DFT results

According to PET-OMat-S (machine-learned potential), Zr12Ir2Te3Se [No. 174] has a volume of 22 Å³ per atom.
At the GGA-PBEsol level, LaRhGa3 [No. 107] shows a formation energy of -0.7 eV per atom.
According to TASK, S substituting for Cl in LiH3N3C3O3Cl [No. 160] (1 in 4) has a net spin moment of the cell of 1.001 μB and a largest spin moment on one atom of 0.547 μB.
According to GGA-PBEsol, an YScPd2(1 1 0) slab [No. 123] (7.1 Å film) has a theoretical band gap of 0.0 eV.
According to HISS, Pb substituting for Ge in Cr3Ge [No. 223] (1 in 8) has a density of states within about 0.4 eV of the Fermi level of 0.541 states/eV per atom.
According to r²SCAN, a neutral N-on-C antisite in HfZr3CN3 [No. 221] (32-atom cell, from the pure elements) has a formation energy of -1.6 eV.
At the PET-OMat-S (machine-learned potential) level, InGa7P6As2 [Cm] shows a shear modulus (Hill average) of 41.92 GPa, a Young's modulus (Hill average) of 104.2 GPa, a Poisson's ratio (Hill average) of 0.243 and a Vickers hardness (empirical estimate) of 6.330 GPa.
At the DFT-LDA level, a neutral O vacancy (site 1 of 9) in Al2O3 [Pm] (30-atom cell, Al-rich) (remark: doubtful: it includes the strain energy of another functional's geometry) shows a formation energy of 1.5 eV.
According to GGA-PBEsol, SrFeRhAs2 [I-4m2] has a density of states within about 0.2 eV of the Fermi level of 0.484 states/eV per atom, a shear modulus (Hill average) of 43.04 GPa, a Young's modulus (Hill average) of 110.6 GPa, an elastic constant C11 of 180.1 GPa, an elastic constant C12 of 71.62 GPa and an elastic constant C13 of 60.07 GPa.
At the WC level, a neutral Cd vacancy (site 3 of 6) in Cd6S5Se [No. 8] (36-atom cell, from the pure elements) (remark: doubtful: it includes the strain energy of another functional's geometry) shows a formation energy of 4.0 eV.
At the r²SCAN level, a Mg3S2Se(0 1 0) slab [No. 71] (10.6 Å film) shows a theoretical smallest direct gap of 3.291 eV.
According to vdW-DF-C09, Ta substituting for W in Sr2CaWN4 [Pmn21] (1 in 4) (remark: doubtful: it includes the strain energy of another functional's geometry) has a substitution energy of 0.5 eV.
According to HISS, a SrMnF6(11-20) slab [No. 166] (10.7 Å film) has a magnetic moment of 0.4 μB per atom.
At the r²SCAN level, a neutral N vacancy in MgCoNi2N [P4/mmm] (30-atom cell) shows a mean outward shift of the defect site's first shell of neighbours of -0.064 Å and a largest shift of a host atom of 0.088 Å.
According to r²SCAN, the (110) surface of AlY [Pm-3m] (7.6 Å film) has a density of states within about 0.2 eV of the Fermi level of 0.933 states/eV per atom.
At the HSE level, a Cs2CeCl6(0001) slab [No. 164] (18.0 Å film) shows a surface energy of 0.0 J/m².
At the HISS level, the (100) surface of Be3ZnO4 [I-42m] (8.0 Å film) shows a theoretical band gap of 2.6 eV.
According to r²SCAN, the (001) surface of Pt8Sn [I4/mmm] (4.0 Å film) has a surface energy of 1.8 J/m².
According to r²SCAN, MgCd7Se4Te4 [P3m1] (far pair) (remark: doubtful: the cells may differ in a second way, such as a distortion that only some of them made, so their differences needn't come from the stated change) has an interaction energy of the pair (negative for attraction) of -0.222 eV.
According to r2SCAN+rVV10, a neutral Co-on-Nb antisite in NbCo2Cu [No. 225] (32-atom cell) (remark: doubtful) has a density of states within about 0.4 eV of the Fermi level of 0.689 states/eV per atom, a spin polarisation near the Fermi level of -7.47 %, a net spin moment of the cell of 2.998 μB and a largest spin moment on one atom of 2.161 μB.
According to PET-OMAD-S (machine-learned potential), a neutral Si-on-Ge antisite (site 2 of 2) in SnSi4C3Ge2 [No. 156] (30-atom cell, from the pure elements) has a formation energy of -0.2 eV.
According to r²SCAN, a (100)-oriented film of Ba6CaMg (about 10 Å thick ({110} on the underlying tetragonal axes), with Li for the outermost Ca) has a density of states within about 0.2 eV of the Fermi level of 1.478 states/eV per atom.
At the r2SCAN+rVV10 level, Sc substituting for Ti in NiAs-type TiS (1 in 18) shows a substitution energy of -0.6 eV.
According to r²SCAN, a Zr2ZnAl(1 0 0) slab [No. 139] (6.4 Å film) has a density of states within about 0.2 eV of the Fermi level of 0.954 states/eV per atom.